Computed values

r²SCAN run on Hg₇Se₆Te in No. 160, 1.5 GPa (remark: without LO-TO splitting) finished: top zone-centre optical mode = 182 1/cm
GGA-PBEsol run on Zr₄C₃N in No. 123 (remark: without LO-TO splitting) finished: top zone-centre optical mode = 580 1/cm